PBEsol on HSE06 geometries gives the arsenic–carbon complex (As_Si–Cᵢ) in 4H-carborundum (P6₃mc) (4H polytype, charge 0, spin 1/2, on the hexagonal site of Si, about Cs symmetry, nucleus: C with 3 Si at 1.87 to 1.90 Å and 1 As at 1.90 Å, 3.0 Å from the atom with the most spin, mean of 2 alike) an A_iso(¹³C) of 26.7 MHz, a dipolar ¹³C hyperfine coupling constant T (A∥ = a_iso + 2T) of 2.77 MHz and a Voronoi atomic spin population ρ of 0.028 electrons.